* H-terminated Si(110) (one H per surface Si atom), etch step (*Si)SiF3 + HF(g) + HF(g) → *SiH + HF(g) + SiF4(g) (HF breaking the last Si-Si back bond, with a second HF as the proton's relay; once the site has reacted with 2 HF), cell area 1.25 nm²: transition-state theory on r2SCAN+rVV10 (remark: this method missed its lab check on barriers) log10 of the rate constant in s⁻¹ for reaction from the adsorbed state at 25 °C -15.4, log10 of the rate constant in s⁻¹ for reaction from the adsorbed state at 250 °C -3.1, log10 of the rate constant in s⁻¹ for reaction from the adsorbed state at 600 °C 3.5